Calculated properties

formula & symmetry & functional & remark & result & experiment \\
\hline
AlSb & F-43m & DFT (PBE) & - & relative permittivity εr (electronic contribution, averaged over directions) 11.73 & electronic permittivity 10.24 (zincblende, from refractive index) \\
FeBi2ScO6 & R3, #146 & optB88-vdW & not the ground state & highest spin moment of any atom 3.927 Bohr magnetons & - \\